First-principles data

| compound | symmetry | system | functional | remark | result |
|---|---|---|---|---|---|
| Ti3AlC | Pm-3m | (100) surface | RPBE | - | RPBE adsorption energy of H -0.71 eV; RPBE adsorption energy of OH -1.788 eV; ΔE(*H) − ΔE(*OH) (GGA-RPBE) 1.08 eV |
| Nb4NiGa | P4/mcc | (211) surface | RPBE | - | RPBE adsorption energy of H -0.878 eV; RPBE adsorption energy of CO -2.40 eV; ΔE(*H) − ΔE(*CO) (GGA-RPBE) 1.52 eV |
| Zr2GeTe | R3m | (01-15) facet | RPBE | - | RPBE adsorption energy of H -0.64 eV; RPBE adsorption energy of S -2.04 eV; DFT-RPBE ΔΔE_ads(H − S) 1.40 eV |
| YMn2GeSi | I4mm | (001) surface | RPBE | - | RPBE adsorption energy of H -0.36 eV; RPBE adsorption energy of S -2.95 eV; DFT-RPBE ΔΔE_ads(H − S) 2.59 eV |
| Al5Co6Mn | Cmmm | (010) facet | RPBE | - | RPBE adsorption energy of H -0.54 eV |
| Pd2Te3 | R-3m | (0001) facet | RPBE | - | RPBE adsorption energy of H 0.52 eV; RPBE adsorption energy of OOH 4.238 eV; ΔE(*H) − ΔE(*OOH) (GGA-RPBE) -3.72 eV |
| Tl2Pd | I4/mcm | (110) facet | RPBE | relaxed again to a volume 8% larger than its try's | RPBE adsorption energy of H -0.06 eV; RPBE adsorption energy of OH 0.47 eV; ΔE(*H) − ΔE(*OH) (GGA-RPBE) -0.53 eV |
| Ti4SiN3 | P63/mmc | (0001) surface, slab: large | RPBE | - | RPBE adsorption energy of H -1.21 eV |
| FeN | F-43m | (110) facet | RPBE | relaxed again to a volume 12% smaller than its try's | RPBE adsorption energy of H -0.05 eV |
| In5PdCa | P4/mmm | (112) facet | RPBE | relaxed again to a volume 8% larger than its try's | RPBE adsorption energy of H 0.23 eV |
| RhNi4Nb | Cm | (310) facet, slab: large | RPBE | - | RPBE adsorption energy of H -0.56 eV; RPBE adsorption energy of S -2.15 eV; DFT-RPBE ΔΔE_ads(H − S) 1.59 eV |
| Ti4HfSe10 | P-3m1 | (0001) facet | RPBE | - | RPBE adsorption energy of H 0.74 eV |
| Pd2CoTe2 | Ibam | (010) facet, slab: large | RPBE | - | RPBE adsorption energy of H 0.43 eV; RPBE adsorption energy of OOH 4.517 eV; ΔE(*H) − ΔE(*OOH) (GGA-RPBE) -4.09 eV |
| La8P4Se3 | C2/m | - | RPBE | - | RPBE adsorption energy of H -0.71 eV |
| Ti4N5 | I4/m | (001) facet | RPBE | - | RPBE adsorption energy of H -0.596 eV |
| NiCa | R-3m | (0001) facet | RPBE | - | RPBE adsorption energy of H -0.463 eV; RPBE adsorption energy of CO -0.39 eV; ΔE(*H) − ΔE(*CO) (GGA-RPBE) -0.08 eV |